Computed values

According to r²SCAN on HSE06 geometries, a fluorine dopant on an oxygen site adjacent to an aluminum dopant on a hafnium site (F_O–Al_Hf) in HfO2 (hafnium(IV) oxide) (Pca21) (charge +1, spin 1/2, on the O site with 3 Hf at a mean 2.10 Å, about C1 symmetry, nucleus: O with 3 Hf at 2.01 to 2.21 Å, 2.78 Å from the atom with the most spin) (remark: a lower, rearranged state exists; the electron may be partly the host's own) has a quadrupole coupling eQVzz/h of ¹⁷O of 1.61 MHz and a net spin on the atom (in its Voronoi cell) of 0.038 electrons.